Simulation summary

Crystal, Space group, System, Theory, Remark, Result
amorphous Si3N4 with 4.3 NH2 and 4.3 NH per nm², -, "HfCl4 adsorbed on a full inhibitor layer of HCOOH (bound by HCOOH + NH2* → CHO2* + NH3; 4.3 per nm²), less one molecule per cell,, 1.16 nm² cell", transition-state theory on rev-vdW-DF2//r2SCAN+rVV10, not checked against measurements; one patch of a glass that a learned potential made; the slab has a lower form; with estimated vibrations, k_B T² d ln k_des/dT for molecular desorption at 250 °C 1.32 eV; log10 of the first-order rate constant for molecular desorption in s⁻¹ at 150 °C 2.2; log10 of the first-order rate constant for molecular desorption in s⁻¹ at 250 °C 5.2; log10 of the first-order rate constant for molecular desorption in s⁻¹ at 350 °C 7.2
aqueous [GeCl(OH)4]⁻, -, "trigonal bipyramidal, singlet", ωB97M-V/SMD//B3LYP-D4 with no outer waters, -, HOMO energy level (E_HOMO) -9.873 eV; E(LUMO) (may correspond to a diffuse state) 0.592 eV; continuum-model energy of solvation -259.6 kJ/mol; dipole moment about the center of mass 3.80 D
diffusion of the Si self-interstitial along the coincidence interface of C54 TiSi2(001) with Si-terminated 3C-SiC(111), -, "surface cells 3:7, twist θ = 10.7°, ε(SiC) = 1.6% and 1%, a < b < c", RPBE, the same calculation in r2SCAN missed its lab check; an idealized interface; may depend on the cell's width, energy change on moving the defect from bulk TiSi₂ to the boundary (negative if energetically favourable) -0.79 eV
gaseous AlF2Br, -, name: bromodifluoroaluminium, CCSD(T)//ωB97X-D3(BJ), -, vertical IE 11.83 eV; AIE 11.30 eV
Ir(111) slab with a p(2×2) array of O adatoms in threefold fcc positions (¼ monolayer), -, "N atom (bonded to H, N and C; donating an H bond to O) of intact adsorbed benzotriazole, θ = 0.98 nm⁻²", PBEsol ΔSCF on r2SCAN+rVV10 geometries, not checked against measurements, "core-level N 1s binding-energy shift (relative to N bonded to H, C and N in gaseous benzotriazole, after adding the adsorbate-free surface's work function) -0.77 eV"
process ReO₃(g) + e⁻ → ReO₂(g) + O⁺(g) + 2e⁻, -, -, B2GP-PLYP-D3(BJ)//ωB97X-D3(BJ), not checked against measurements, 0 K thermochemical threshold energy 20.38 eV
disilicon dinitride oxide, Cmc2₁, "Sb-for-Si substitution, ground-state structure at each charge state q", HSE06, not checked against measurements, "E_f(strained) − E_f(unstrained) for q = -1 at E_F = E_VBM, hydrostatic ΔV/V_0 = -1.5% 205 meV; E_f(strained) − E_f(unstrained) for q = -1 at E_F = E_VBM, hydrostatic ΔV/V_0 = +1.5% -201 meV; formation energy at -2% (001) biaxial strain relative to the unstrained crystal, charge state -1, Fermi level at the valence band maximum 561 meV; formation energy at +2% (001) biaxial strain relative to the unstrained crystal, charge state -1, Fermi level at the valence band maximum -541 meV; formation energy change ΔE_form at the VBM for defect charge -1 (uniaxial stress ∥ [100], -1% strain) 162 meV; formation energy change ΔE_form at the VBM for defect charge -1 (uniaxial stress ∥ [100], +1% strain) -172 meV"
amorphous HfO2 between Ru(0001) electrodes, -, Ru atom (bonded to 1 O at 2.42 Å and 9 Ru at 2.56 to 2.84 Å; in the electrode's outer plane) in a stack, r2SCAN ΔSCF, "atoms' shifts narrowly missed their lab check; one small model of the interface; the stack has a lower, rebuilt form", "Ru 3d binding energy relative to gas-phase RuO₄ (solid referenced to the Fermi level, gas to the vacuum level) -15.52 eV; XPS binding-energy shift of Ru 3d referenced to the average line in the electrode's interior -0.39 eV"
baddeleyite-type hafnium(IV) oxide, -, "Si-for-Hf substitution neighboring a C-for-O substitution, charge +1, spin 1/2, on the O site with 4 Hf at a mean 2.20 Å, about C1 symmetry, nucleus: Hf with 7 O at 2.01 to 2.37 Å, 3.37 Å from the atom with the most spin", r2SCAN on HSE06 geometries, this charge is never the stable one; the isotropic part lacks core polarization, A_iso(¹⁷⁷Hf) 10.8 MHz; ¹⁷⁷Hf anisotropic hyperfine parameter b (A∥ = a + 2b) 1.49 MHz
reaction C₅F₁₂⁺(g) → CF₃CF₂CF₂CF₂CF₂⁺(g) + F(g), -, parent molecule: perfluoropentane, ωB97M-V//ωB97X-D3(BJ), not checked against measurements, 0 K dissociation energy 2.26 eV
gas-phase dissociation CuCp(CO) → Cu(CO) + Cp, -, -, B2GP-PLYP-D3(BJ)//ωB97X-D3(BJ), not checked against measurements, D_0 4.11 eV
reaction MoCpN* → MoN* + (Cp)* on Mo(110), -, -, harmonic transition-state theory on rev-vdW-DF2, this method missed its lab check on barriers, "base-10 logarithm of the forward reaction rate constant in s⁻¹ at 200 °C 3.9; base-10 logarithm of the forward reaction rate constant in s⁻¹ at 300 °C 5.5; base-10 logarithm of the forward reaction rate constant in s⁻¹ at 400 °C 6.5; lg(k_rev/s⁻¹) at 300 °C, site-normalised, unit coverages 8.0"
gaseous HBr, -, "p = 10 Pa, p(N₂) = 100 Pa", unimolecular rate theory on ωB97M-V//PBE0-D3(BJ), this method missed its lab check on main-group rates, log10 of the upper-bound overall first-order rate of one-step unimolecular decomposition in s⁻¹ at 100 °C -42.2; log10 of the upper-bound overall first-order rate of one-step unimolecular decomposition in s⁻¹ at 200 °C -31.9; log10 of the upper-bound overall first-order rate of one-step unimolecular decomposition in s⁻¹ at 300 °C -25.1; log10 of the upper-bound overall first-order rate of one-step unimolecular decomposition in s⁻¹ at 400 °C -20.4
Fe interstitial impurity inside a free-standing trigonal-prismatic (2H) MoTe₂ monolayer, -, -, r2SCAN+rVV10, -, preferred charge state when the Fermi level lies at the middle of the band gap 0.00 e
an N dangling bond (backed by two Si and one Al) near the interface of Si3N4 on the polar faces of Al0.25Ga0.75N, -, "1.2 Å into the amorphous Si3N4 from interface 1, the metal face, (0001), of Al0.25Ga0.75N against Si3N4, total charge 0, reaction: N-H + H′2 → N-H′ + HH′", RPBE + transition-state theory with a kT/h prefactor, "one path at one site in one model; an end point may not be fully relaxed; more than one step, with one saddle converged; not checked against measurements", log10(k_f/s⁻¹) with zero-point energy correction at 125 °C -1.2; log10(k_f/s⁻¹) with zero-point energy correction at 400 °C 4.8
90° ferroelectric domain wall lying in the (101) plane of Pca2_1 Hf₀.₇₅Zr₀.₂₅O₂ in the head-to-tail configuration, -, "a twin that exchanges a and c, by the operation (c,-b,a), cations ordered with one Zr in each 12-atom cell", PBEsol, not checked against measurements, "domain-wall energy 587.8 mJ/m²; domain-wall migration barrier for a one-step shift of the whole wall, with O staying in its cation tetrahedron 70.2 mJ/m²; polarization change across the domain wall, O staying in its cation tetrahedron 75.6 μC/cm2"
pristine ruthenium (0001) substrate, -, "C atom (bonded to 3 H and N; one of 2 alike) of intact adsorbed 1,3-dimethylimidazol-2-ylidene, θ = 0.99 nm⁻²", PBEsol ΔSCF on r2SCAN+rVV10 geometries, not checked against measurements, "core-level C 1s binding-energy shift (relative to C bonded to 3 H and N in gaseous IMe, after adding the adsorbate-free surface's work function) -0.71 eV"
theta-aluminum(III) oxide, -, "H interstitial neighboring an O vacancy, charge -1, at a 3-fold site of O, Cs symmetry, local vibrational mode: the 3rd highest of 3, a bend or wag of H across its bonds to Al and Al", RPBE at r2SCAN's lattice, -, harmonic vibrational frequency 1141 cm⁻¹
"N₂O/Rh(111), clean surface", -, "coverage 1.01 per nm², reacted: split into N2 (on Rh) and O (on Rh), 1 N-O bond opened", rev-vdW-DF2, the same calculation in r2SCAN+rVV10 missed its lab check; other products may be lower, adsorption energy of the reacted state relative to the gas-phase molecule (negative if exothermic) -3.11 eV
reaction 6 Al(CH3CH(CH2)CH3)3(g) + Ru(chd)(CO)3(g) → RuAl6(s) + C6H6(g) + 9 CH3CH(CH3)CH3(g) + 9 CH3C(CH2)CH3(g) + 3 CO(g) + H2(g), -, "chd: 1,3-cyclohexadiene", ωB97M(2) with measured sublimation enthalpies and rev-vdW-DF2's formation energy of the solid, the same calculation in ωB97M-V missed its lab check, enthalpy of reaction at 298 K 0.49 eV
the reaction MoO(NH2)Cl4* → MoO(NH2)Cl3* + Cl* on Mo/N-terminated β-Mo2N(001), -, -, optB88-vdW//rev-vdW-DF2, this method puts whole depositions too far uphill, "surface reaction energy ΔE, each adsorbate in its own cell -2.50 eV"
the gas-phase ion-pair formation e⁻ + Ta(NEtMe)3 → Ta(NEtMe)2⁺ (rearranged) + NEtMe⁻ + e⁻, -, -, r2SCAN-D4//ωB97X-D3(BJ), not checked against measurements; a ground state's spin is unsure, 0 K thermochemical threshold energy 8.27 eV
InGaZnO₄ with an amorphous structure, -, "Ga atom (bonded to 4 O; 3.32 Å from the defect) at an O vacancy holding two H (charge +2; as one H on metal and a hydroxyl; the missing O was bonded to 3 In and 1 Zn; nearest metals In at 1.8 Å, Zn at 2.0 Å, In at 2.4 Å, In at 2.6 Å and Ga at 3.5 Å)", HSE06 on r2SCAN geometries, "such values missed their lab check; a learned potential made the glass; includes a lasting rearrangement of the glass; the sign means little, as η is near 1", ⁷¹Ga quadrupolar coupling constant C_Q -15.5 MHz
the gas-phase dissociative electron attachment e⁻ + HfCp(NH2)2 → HfCp(NH2)⁻ + NH2, -, -, PBE0-D3(BJ)//ωB97X-D3(BJ), not checked against measurements, 0 K thermochemical threshold energy 4.09 eV